When the (1-12) surface of Ge4SeS3 (P-1) (ending in SeS over 2 S) is calculated with r2SCAN+rVV10, the surface energy is 0.4 J/m2. When the (103) surface of YPt5Al2 (I4/mmm) (ending in half a plane of Y over Pt) is calculated with r²SCAN, the surface energy is 2.0 J/m2.